First-principles data

Q: What does DFT (PBEsol) give for In3Ga3N3PAs2 (space group P1)?
A: The DOS within ~0.4 eV of E_F is 0.186 states/eV per atom.

Q: What does r2SCAN meta-GGA give for LaCmBr3Cl3 (space group P-6) (uniaxially strained by +3% along [11-20], zero transverse strain)?
A: The net spin moment is 0.88 μ_B/atom.